First-principles data

PBEsol+DMFT predicts that a (110)-oriented Ti$_{2}$Nb$_{2}$CN$_{3}$ surface in P4/mmm (8.6 Å thick) has a largest screened d-shell local moment in the paramagnetic phase of 0.125 Bohr magnetons, a largest instantaneous d-shell magnetic moment of 1.609 Bohr magnetons and a quasiparticle mass enhancement of 1.133.
DFT-PBEsol predicts that Ru$_{2}$Ni$_{2}$Cu$_{3}$ in R3m has a lowest optical phonon frequency at Γ (imaginary shown as negative) of 53.63 cm⁻¹.
r²SCANh gives Mg$_{2}$VO$_{3}$ in Immm a calculated largest spacing between adjacent energy levels near the Fermi level of 3.188 eV, a calculated electronic gap between occupied and empty levels of 3.188 eV and a max. atomic spin moment m$_{s}$ of 2.331 Bohr magnetons.
r²SCAN+SOC gives a (100)-oriented Zr$_{2}$PtGe$_{2}$ surface in P4/mbm (9.8 Å thick) a N(E) within ~0.2 eV of E$_{F}$ of 0.564 states/eV per atom.
DFT-PBEsol predicts that Ti2MoAu in P4/mmm has a N(E) within ~0.2 eV of E$_{F}$ of 0.810 states/eV per atom, an average band velocity magnitude at E$_{F}$ of 3.524 10⁵ m/s, a G$_{H}$ of 48.01 GPa, an E$_{VRH}$ of 131.9 GPa, a C$_{11}$ of 266.7 GPa and a C$_{12}$ of 140.4 GPa.
DFT-r2SCAN predicts that a (11-20)-oriented NaZrS$_{2}$ surface in R-3m (5.4 Å thick) has a N(E) within ~0.2 eV of E$_{F}$ of 0.167 states/eV per atom.
DFT-PBEsol predicts that TiWB$_{2}$ in Pmc2$_{1}$ (remark: without LO-TO splitting) has a maximum zone-center phonon frequency (no LO-TO splitting) of 701 cm⁻¹.
N12 predicts that a (100)-oriented RhAu$_{3}$Cu$_{4}$ surface in C2/m (6.0 Å thick) (remark: doubtful: it includes the strain energy of another functional's geometry) has a surface formation energy of 1.48 J/m².
DFT-PBEsol gives Ti$_{2}$IrAl$_{8}$ in P4/mmm a calculated band-gap energy of 0.00 eV.
MACE-MPA-0 (machine-learned potential) predicts that a (110)-oriented Ta$_{2}$SnO$_{6}$ surface in C2/m (10.6 Å thick) has a surface formation energy of 0.53 J/m².
r²SCAN+SOC predicts that Ba$_{5}$ZnIn$_{2}$ in Pbam (remark: doubtful: it includes the strain energy of another functional's geometry) has a ΔH$_{f}$ of -0.33 eV atom⁻¹.
rVV10 gives InAl$_{3}$P$_{2}$As$_{2}$ in Amm2 a calculated largest spacing between adjacent energy levels near the Fermi level of 0.969 eV and a calculated electronic gap between occupied and empty levels of 0.969 eV.
BEEF-vdW predicts that HfTiTa$_{2}$Ge$_{2}$ in I4mm has a mean atomic volume of 18.0 Å³/atom.
r²SCAN-L gives the neutral carbon vacancy (V$_{C}$) (site 2 of 3) in Ta$_{5}$NbC$_{6}$ in P-3m1 (48 atoms/cell) a N(E) within ~0.4 eV of E$_{F}$ of 0.337 states/eV per atom.
DFT-PBEsol predicts that Sc$_{2}$Ir$_{5}$B$_{2}$Si in P4/mbm has a N(E) within ~0.4 eV of E$_{F}$ of 0.252 states/eV per atom.
WC predicts that a (10-10)-oriented MoBiF$_{6}$ surface in R-3 (4.9 Å thick) (remark: doubtful: it includes the strain energy of another functional's geometry) has a surface formation energy of 0.34 J/m².
DFT-r2SCAN gives a (101)-oriented CaNi$_{4}$Sn$_{2}$ surface in I4/mcm (13.6 Å thick) a calculated band-gap energy of 0.00 eV.
DFT-HSE06 gives a neutral Sb vacancy (next to 4 Ga) in Ga4AlSb5 in I-4 (30-atom cell) a calculated largest spacing between adjacent energy levels near the Fermi level of 0.588 eV and a calculated electronic gap between occupied and empty levels of 0.000 eV. Measurements on Al0.2Ga0.8Sb (alloy, F-43m) find a band gap of 0.94 eV (300 K, cast ingot, p-type 8.6e17 to 2.8e18 cm-3, optical).
BEEF-vdW predicts that SrBi$_{2}$HfS$_{6}$ in R3 (remark: doubtful: it includes the strain energy of another functional's geometry) has a ΔH$_{f}$ of -1.12 eV atom⁻¹.
DFT-HSE06 predicts that TaMoRuCo$_{2}$Rh$_{3}$ in Pm has a N(E) within ~0.4 eV of E$_{F}$ of 0.416 states/eV per atom and a ΔH$_{mix}$ relative to TaMoRuCo$_{5}$ (Amm2) and TaMoRuRh$_{5}$ (Amm2) of 24.07 meV/atom.
r²SCAN+D3(BJ)-ATM gives an arsenic-for-sulfur substitution (As$_{S}$) in Mg$_{2}$CuGaS$_{4}$ in I-42m (1-in-16 replacement) a net spin magnetic moment per cell of 1 Bohr magnetons and a max. atomic spin moment m$_{s}$ of 0.238 Bohr magnetons.
DFT-HSE06 predicts that Hf$_{4}$NiPd$_{7}$Sn$_{4}$ in P-43m has a N(E) within ~0.4 eV of E$_{F}$ of 0.286 states/eV per atom.
DFT-r2SCAN predicts that neutral titanium on the copper site (Ti$_{Cu}$) in TiMoCu in P4/nmm (24 atoms/cell) has a mean radial displacement of the defect's first coordination shell (positive outward) of 0.044 Å and a maximum displacement of a host atom from its unrelaxed position of 0.104 Å.
PET-MAD-S 1.6 (machine-learned potential) predicts that an arsenic-for-iridium substitution (As$_{Ir}$) in pyrite-type iridium oxide (1-in-16 replacement) has a ΔE$_{sub}$ of 0.37 eV.
SCAN+rVV10 predicts that MgMnIn$_{4}$Se$_{8}$ in R3m has a calculated band-gap energy of 0.00 eV.
DFT-r2SCAN gives the neutral lanthanum vacancy (V$_{La}$) (next to 1 Pt, 3 S and 2 Se) in La$_{4}$PtSeS$_{2}$ in P2/m (32 atoms/cell) a mean radial displacement of the defect's first coordination shell (positive outward) of 0.066 Å and a maximum displacement of a host atom from its unrelaxed position of 0.170 Å.
r²SCAN+SOC gives Sc$_{5}$Ir$_{6}$Sn in C2/m a N(E) within ~0.4 eV of E$_{F}$ of 0.296 states/eV per atom.
HISS gives the (11-20) surface of Sr2AsCl in R-3m (4.5 Å film) (remark: doubtful: it includes the strain energy of another functional's geometry) a surface formation energy of 0.61 J/m².
MS0 gives K$_{4}$HfTi$_{3}$S$_{8}$ in R-3m (remark: doubtful: it includes the strain energy of another functional's geometry) a ΔH$_{f}$ of -1.50 eV atom⁻¹.
DFT-HSE06 predicts that the (100) surface of TaW3 in Immm (9.5 Å film) (remark: doubtful: it includes the strain energy of another functional's geometry) has a surface formation energy of 4.31 J/m².
optB88-vdW predicts that Ba$_{3}$CaZn$_{4}$Sn$_{4}$ in C2/m (remark: doubtful: it includes the strain energy of another functional's geometry) has a ΔH$_{mix}$ relative to BaZnSn (P63/mmc) and CaZnSn (P63/mmc) of 15.78 meV/atom.
GFN1-xTB (tight binding) predicts that the neutral germanium vacancy (V$_{Ge}$) (next to 2 Ge and 2 Si) in SiGe in P-1 (32 atoms/cell) has a calculated electronic gap between occupied and empty levels of 0.000 eV.